DFT results

Within r2SCAN+rVV10, Ca<sub>2</sub>GaSbP in P2<sub>1</sub>/m, no. 11 is found to have a real permittivity ε′ at 633 nm of 9.9 and an absorptive part ε<sub>2</sub> of the complex permittivity for 633 nm light of 9.1. Sc<sub>4</sub>ZnGaO in Cmcm, no. 63 was studied in r2SCAN, where its real permittivity ε′ at 633 nm equals -0.52 and its absorptive part ε<sub>2</sub> of the complex permittivity for 633 nm light equals 19. Ti<sub>3</sub>Nb<sub>3</sub>Al<sub>2</sub> in Pmmm, no. 47 was studied in r2SCAN, where its real permittivity ε′ at 633 nm equals 0.30 and its absorptive part ε<sub>2</sub> of the complex permittivity for 633 nm light equals 29. Within r2SCAN, ScZr<sub>3</sub>Nb in P-1, no. 2 is found to have a real permittivity ε′ at 633 nm of -3.3 and an absorptive part ε<sub>2</sub> of the complex permittivity for 633 nm light of 23. Hf<sub>5</sub>Si<sub>3</sub> in P6<sub>3</sub>/mcm, no. 193 was studied in r2SCAN, where its real permittivity ε′ at 633 nm equals 7.1 and its absorptive part ε<sub>2</sub> of the complex permittivity for 633 nm light equals 23. Within r2SCAN, Sc<sub>5</sub>MgCu<sub>4</sub> in P4/mmm, no. 123 is found to have a real permittivity ε′ at 633 nm of -4.3 and an absorptive part ε<sub>2</sub> of the complex permittivity for 633 nm light of 9.9. Within r2SCAN, Ti<sub>3</sub>Sn in Pm-3n, no. 223 is found to have a real permittivity ε′ at 633 nm of 1.5 and an absorptive part ε<sub>2</sub> of the complex permittivity for 633 nm light of 22. Ca<sub>5</sub>Au<sub>2</sub>In in I4/mcm, no. 140 was studied in r2SCAN, where its real permittivity ε′ at 633 nm equals -8.9 and its absorptive part ε<sub>2</sub> of the complex permittivity for 633 nm light equals 11. ErAl in Pbcm, no. 57 was studied in r2SCAN, where its real permittivity ε′ at 633 nm equals -3.7 and its absorptive part ε<sub>2</sub> of the complex permittivity for 633 nm light equals 20. Ba<sub>2</sub>YIn<sub>2</sub>Bi<sub>4</sub> in C2/m, no. 12 was studied in r2SCAN+rVV10, where its real permittivity ε′ at 633 nm equals 10 and its absorptive part ε<sub>2</sub> of the complex permittivity for 633 nm light equals 14. MnRhSn in P63/mmc was studied in r2SCAN, where its real permittivity ε′ at 633 nm equals -2.3 and its absorptive part ε<sub>2</sub> of the complex permittivity for 633 nm light equals 15. Ca2InGa7 in P-4m2 was studied in r2SCAN, where its real permittivity ε′ at 633 nm equals 2.1 and its absorptive part ε<sub>2</sub> of the complex permittivity for 633 nm light equals 32. Within r2SCAN+rVV10, KYCuS<sub>3</sub> in P2<sub>1</sub>/m, no. 11 is found to have a real permittivity ε′ at 633 nm of 4.1 and an absorptive part ε<sub>2</sub> of the complex permittivity for 633 nm light of 1.5. Within r2SCAN, Sc<sub>2</sub>NiPt in P4/mmm, no. 123 is found to have a real permittivity ε′ at 633 nm of -2.8 and an absorptive part ε<sub>2</sub> of the complex permittivity for 633 nm light of 8.1. YScRuSi2 in I-4m2 was studied in r2SCAN, where its real permittivity ε′ at 633 nm equals 3.7 and its absorptive part ε<sub>2</sub> of the complex permittivity for 633 nm light equals 24. Hf<sub>4</sub>Ru<sub>2</sub>In<sub>5</sub> in P2/m, no. 10 was studied in r2SCAN, where its real permittivity ε′ at 633 nm equals -0.02 and its absorptive part ε<sub>2</sub> of the complex permittivity for 633 nm light equals 24.